First-principles data

HSE06 on r²SCAN geometries gives an O atom (bonded to 2 Ga; 2.50 Å from the defect) at interstitial H (charge -1; as H on metal; nearest metals In at 1.8 Å, In at 2.8 Å, Zn at 3.1 Å, Ga at 3.1 Å and Zn at 3.3 Å) in melt-quenched amorphous InGaZnO4 (quench rate 270 K/ps) (remark: such values missed their lab check; a learned potential made the glass; usually not the lowest form at this charge; the sign means little, as η is near 1) a nuclear quadrupole coupling constant C_Q of ¹⁷O of 5.27 MHz.